Simulation summary

| Compound | Symmetry | Case | Method | Distance between the W-W neighbours that the load stretches most (at 12.5% tensile strain) [Å] | Distance between the W-W neighbours that the load stretches most (at 14% tensile strain) [Å] | Distance between the W-W neighbours that the load stretches most (at 15% tensile strain) [Å] | Distance between the W-W neighbours that the load stretches most (at 16.2% tensile strain) [Å] | Distance between the W-W neighbours that the load stretches most (at 17.5% tensile strain) [Å] |
|---|---|---|---|---|---|---|---|---|
| W | No. 229 | ordered alloy with Si substituting for 1 of 16 W atoms, charge-neutral W15Si cell with Pm-3m symmetry, uniaxial tensile loading along [100], all other stress components relaxed to zero | r2SCAN | 3.541 | 3.602 | 3.639 | 3.697 | 3.750 |